When Pt2TiS6 in P-3m1 is calculated with r²SCAN+rVV10, the ΔE_f is -0.8 eV atom⁻¹.
We ran r²SCAN on orthorhombic MgGe₂ in Cmcm, orthorhombic and found that its ΔE_f is 0.1 eV atom⁻¹.
We ran r²SCAN+rVV10 on orthorhombic Pb₂IBr₂Cl in Pmc2₁, orthorhombic and found that its ΔE_f is -1.1 eV atom⁻¹.
We ran r²SCAN on cubic Cs₃SbO₃ in P2₁3, cubic and found that its ΔE_f is -1.6 eV atom⁻¹.
We ran r²SCAN on trigonal CuYSe₂ in P3m1, trigonal and found that its ΔE_f is -1.4 eV atom⁻¹.
We ran r²SCAN on cubic IrSrRbH₆ in F4̄3m, cubic and found that its ΔE_f is -0.6 eV atom⁻¹.
We ran r²SCAN on monoclinic LiPO₂F₂ in C2/m, monoclinic and found that its ΔE_f is -2.7 eV atom⁻¹.
When tetragonal MgThHo₂As₄ in P4/mmm, tetragonal is calculated with PBEsol, the ΔE_f is -1.2 eV atom⁻¹.
We ran r²SCAN+D4 on orthorhombic GaTeBr in Pnnm, orthorhombic and found that its ΔE_f is -0.7 eV atom⁻¹.
When orthorhombic V₂LaB₆ in Immm, orthorhombic is calculated with PBE, the ΔE_f is -0.7 eV atom⁻¹.
We ran r²SCAN on tetragonal Be₁₂Ti and found that its ΔE_f is -0.2 eV atom⁻¹.
When orthorhombic LaBC₅ in Amm2, orthorhombic is calculated with r²SCAN, the ΔE_f is -0.2 eV atom⁻¹.
When orthorhombic In₂IrBa in Cmcm, orthorhombic is calculated with r²SCAN+rVV10, the ΔE_f is -0.5 eV atom⁻¹.
When tetragonal Be₄RuNiTi₂ in P4/mmm, tetragonal is calculated with PBE, the ΔE_f is -0.3 eV atom⁻¹.
We ran r²SCAN on monoclinic NaGeBrF₂ in P2₁/m, monoclinic and found that its ΔE_f is -2.1 eV atom⁻¹.
We ran r²SCAN on hexagonal Ir₃LaB₂ in P6/mmm, hexagonal and found that its ΔE_f is -0.7 eV atom⁻¹.